compound  symmetry  case  theory  remark  result
C  #227  O–vacancy complex (O$_\text{C}$–V$_\text{C}$), in its lowest form at each charge  r2SCAN  the spin is unsure  algebraically smallest eigenvalue of P$_{ij}$, the elastic dipole tensor, in the -1 charge state with E$_F$ at the valence-band edge (positive if the crystal expands) -5.2 eV; second-largest principal value of the elastic dipole tensor P$_{ij}$ at q = -1 with the Fermi level at the valence band edge (positive sign for expansion) 5.1 eV; P$_{max}$(q = -1, E$_F$ = E$_{VBM}$), largest eigenvalue of the elastic dipole tensor (positive = expansion) 19.6 eV
ZrSiO4  I41/amd  La on Zr's site next to Y on Zr's site, in its lowest form at each charge  DD-r2SCAN  the supercell may bias an open shell's anisotropy; not checked against measurements  algebraically smallest eigenvalue of P$_{ij}$, the elastic dipole tensor, in the -1 charge state with E$_F$ at the valence-band edge (positive if the crystal expands) 34.8 eV; second-largest principal value of the elastic dipole tensor P$_{ij}$ at q = -1 with the Fermi level at the valence band edge (positive sign for expansion) 37.6 eV; P$_{max}$(q = -1, E$_F$ = E$_{VBM}$), largest eigenvalue of the elastic dipole tensor (positive = expansion) 44.7 eV
GaN  -  As–Be complex (As$_\text{N}$–Be$_\text{Ga}$), in its lowest form at each charge  r2SCAN  not checked against measurements  algebraically smallest eigenvalue of P$_{ij}$, the elastic dipole tensor, in the -1 charge state with E$_F$ at the valence-band edge (positive if the crystal expands) 9.2 eV; second-largest principal value of the elastic dipole tensor P$_{ij}$ at q = -1 with the Fermi level at the valence band edge (positive sign for expansion) 11.8 eV; P$_{max}$(q = -1, E$_F$ = E$_{VBM}$), largest eigenvalue of the elastic dipole tensor (positive = expansion) 14.5 eV
4H-SiC  #186  Mg–Si complex (Mg$_\text{Si}$–Si$_\text{C}$), in its lowest form at each charge  DD-r2SCAN  not checked against measurements  algebraically smallest eigenvalue of P$_{ij}$, the elastic dipole tensor, in the +3 charge state with E$_F$ at the valence-band edge (positive if the crystal expands) 6.6 eV; second-largest principal value of the elastic dipole tensor P$_{ij}$ at q = +3 with the Fermi level at the valence band edge (positive sign for expansion) 10.6 eV; P$_{max}$(q = +3, E$_F$ = E$_{VBM}$), largest eigenvalue of the elastic dipole tensor (positive = expansion) 29.0 eV
α-Al2O3  R-3c  La on Al's site next to Zn on Al's site, in its lowest form at each charge  r2SCAN  the supercell may bias an open shell's anisotropy; not checked against measurements  lowest eigenvalue of the elastic dipole tensor in charge state 0 (positive for lattice expansion) 25.3 eV; median of the three elastic dipole tensor eigenvalues for the defect with charge 0 (positive when the crystal tends to expand) 37.2 eV; largest eigenvalue of the defect force-dipole tensor at charge 0 (positive when the defect expands the lattice) 44.5 eV
beta-Ga2O3  C2/m  Ti on Ga's site next to a vacancy of Ga, in its lowest form at each charge  DD-r2SCAN  the spin is unsure; the supercell may bias an open shell's anisotropy; not checked against measurements  algebraically smallest eigenvalue of P$_{ij}$, the elastic dipole tensor, in the +1 charge state with E$_F$ at the valence-band edge (positive if the crystal expands) -7.2 eV; second-largest principal value of the elastic dipole tensor P$_{ij}$ at q = +1 with the Fermi level at the valence band edge (positive sign for expansion) 1.8 eV; P$_{max}$(q = +1, E$_F$ = E$_{VBM}$), largest eigenvalue of the elastic dipole tensor (positive = expansion) 5.5 eV
α-quartz SiO$_2$  #154  C–Ga complex (C$_\text{O}$–Ga$_\text{Si}$), in its lowest form at each charge  r2SCAN  the supercell may bias an open shell's anisotropy; not checked against measurements  lowest eigenvalue of the elastic dipole tensor in charge state 0 (positive for lattice expansion) -13.1 eV; median of the three elastic dipole tensor eigenvalues for the defect with charge 0 (positive when the crystal tends to expand) 0.6 eV; largest eigenvalue of the defect force-dipole tensor at charge 0 (positive when the defect expands the lattice) 16.0 eV
zinc-blende AlAs  F-43m  Si on Al's site next to a vacancy of As, in its lowest form at each charge  r2SCAN  the pair may not be bound; not checked against measurements  algebraically smallest eigenvalue of P$_{ij}$, the elastic dipole tensor, in the +2 charge state with E$_F$ at the valence-band edge (positive if the crystal expands) -0.3 eV; second-largest principal value of the elastic dipole tensor P$_{ij}$ at q = +2 with the Fermi level at the valence band edge (positive sign for expansion) -0.3 eV; P$_{max}$(q = +2, E$_F$ = E$_{VBM}$), largest eigenvalue of the elastic dipole tensor (positive = expansion) 0.0 eV
ZnO  -  Al–Li complex (Al$_\text{Zn}$–Li$_\text{Zn}$), in its lowest form at each charge  DD-r2SCAN  not checked against measurements  lowest eigenvalue of the elastic dipole tensor in charge state 0 (positive for lattice expansion) -6.9 eV; median of the three elastic dipole tensor eigenvalues for the defect with charge 0 (positive when the crystal tends to expand) -6.5 eV; largest eigenvalue of the defect force-dipole tensor at charge 0 (positive when the defect expands the lattice) -6.2 eV
wurtzite AlN  P63mc  Be on Al's site next to Mg on Al's site, in its lowest form at each charge  DD-r2SCAN  not checked against measurements  algebraically smallest eigenvalue of P$_{ij}$, the elastic dipole tensor, in the -1 charge state with E$_F$ at the valence-band edge (positive if the crystal expands) -7.1 eV; second-largest principal value of the elastic dipole tensor P$_{ij}$ at q = -1 with the Fermi level at the valence band edge (positive sign for expansion) 6.5 eV; P$_{max}$(q = -1, E$_F$ = E$_{VBM}$), largest eigenvalue of the elastic dipole tensor (positive = expansion) 7.3 eV
rutile SnO$_2$  -  Ta–Zn complex (Ta$_\text{Sn}$–Zn$_\text{Sn}$), in its lowest form at each charge  HSEsol  the supercell may bias an open shell's anisotropy; not checked against measurements  algebraically smallest eigenvalue of P$_{ij}$, the elastic dipole tensor, in the +1 charge state with E$_F$ at the valence-band edge (positive if the crystal expands) -1.2 eV; second-largest principal value of the elastic dipole tensor P$_{ij}$ at q = +1 with the Fermi level at the valence band edge (positive sign for expansion) -0.4 eV; P$_{max}$(q = +1, E$_F$ = E$_{VBM}$), largest eigenvalue of the elastic dipole tensor (positive = expansion) 3.0 eV
monoclinic ZrO$_2$  #14  Nb–H complex (Nb$_\text{Zr}$–H$_\text{i}$), in its lowest form at each charge  r2SCAN  not checked against measurements  lowest eigenvalue of the elastic dipole tensor in charge state 0 (positive for lattice expansion) -4.8 eV; median of the three elastic dipole tensor eigenvalues for the defect with charge 0 (positive when the crystal tends to expand) -1.9 eV; largest eigenvalue of the defect force-dipole tensor at charge 0 (positive when the defect expands the lattice) -0.7 eV